Simulation summary

Q: What does r²SCAN give for ordered Hf$_{0.75}$Ti$_{0.25}$N in R-3m, no. 166?
A: The bulk modulus is 277 GPa.

Q: What does r²SCAN+rVV10 give for Bi$_2$Se$_3$(0001) grown on InS(100)?
A: The work of separation is 0.126 J/m², the shortest distance across is 3.38 Å and the interface dipole is 0.0367 eV.

Q: What does r²SCAN+rVV10 give for In(101) grown on Sr$_3$V$_2$O$_8$(0001) (remark: this method failed a lab check: work of separation)?
A: The work of separation is 0.487 J/m².

Q: What does r²SCAN+rVV10 give for TaC(100) grown on NaHoS$_2$(10-11)?
A: The shortest distance across is 2.56 Å and the interface dipole is 0.374 eV.

Task: estimate the r²SCAN+rVV10 with HSE06 band edges result for a LaOI/InSe heterobilayer.
Answer: electron barrier from the lower sheet into the upper 1.58 eV

Q: What does r²SCAN+rVV10 with HSE06 band edges give for the Li$_3$As(0001)/hexagonal CdS(11-20) interface?
A: The valence offset (film less substrate) is 1.98 eV and the conduction offset (film less substrate) is 0.869 eV.

Q: What does r²SCAN+rVV10 give for Y$_2$C(0001) grown on IrSb$_3$(110)?
A: The shortest distance across is 2.65 Å.

Q: What does r²SCAN+rVV10 give for Au(111) grown on BaMg$_2$P$_2$(10-11), lattice match 4 (remark: this method failed a lab check: work of separation)?
A: The work of separation is 1.22 J/m².